Computed values

Formula & System & Functional & Remark & Result \\
\hline
vapor-phase conversion of MoCl$_{4}$ into MoH(NH$_{2}$)Cl$_{4}$ via NH$_{3}$ oxidative addition & - & r²SCAN-D4//ωB97X-D3(BJ) & the same calculation in ωB97M-V missed its lab check on activation energies & activation enthalpy at 298 K (from separated reactants, triplet path) 222.1 kJ/mol \\
addition channel of the gas-phase WOF$_{4}$ + HI reaction leading to W(OH)F$_{4}$I & - & CCSD(T)//ωB97X-D3(BJ) & not checked against measurements; its basis overbinds saddles with such heavy atoms, so the barrier is probably too low & activation enthalpy at 298 K (from separated reactants, singlet path) 99.4 kJ/mol \\
gas-phase reaction TiCl4 + C6H5OH → Ti(OC6H5)Cl3 + HCl & second reactant: a molecular model of a phenolic hydroxyl; surface modeled: an oxidised carbon mask, or a resist & PW6B95-D3(BJ)//ωB97X-D3(BJ) & not checked against measurements & activation enthalpy at 298 K (from separated reactants, singlet path) 33.2 kJ/mol \\
gas-phase reaction LaH3 + H2O → LaH2(OH) + H2 & - & r²SCAN-D4//PBE0-D3(BJ) & not checked against measurements; the reactants first form a complex; the barrier from the reactants' complex may be much higher & activation enthalpy at 298 K (one step, from separated reactants) -105.9 kJ/mol \\
gas-phase reaction B(vinyl)Cl2 → BHCl2 + C2H2 & - & PBE0-D3(BJ) & not checked against measurements & activation enthalpy at 298 K (one step) 247.3 kJ/mol; activation entropy at 298 K and 1 bar (one step) -6 J/(mol K) \\
gas-phase reaction Ti(NMe2)3(OiPr) → Ti(NMe2)3(OH) + propene & - & r²SCAN-D4//PBE0-D3(BJ) & not checked against measurements & activation enthalpy at 298 K (one step) 241.6 kJ/mol \\
vapor-phase ligand metathesis of SiH$_{2}$I$_{2}$ with SiH$_{2}$Cl$_{2}$ giving SiHClI$_{2}$ and SiH$_{3}$Cl & - & PW6B95-D3(BJ)//ωB97X-D3(BJ) & not checked against measurements & activation enthalpy at 298 K (from separated reactants, singlet path) 155.0 kJ/mol \\
gas-phase reaction Ge(OMe)4 → GeH(OMe)3 + HCHO & - & r²SCAN-D4//PBE0-D3(BJ) & not checked against measurements & activation enthalpy at 298 K (one step) 251.7 kJ/mol \\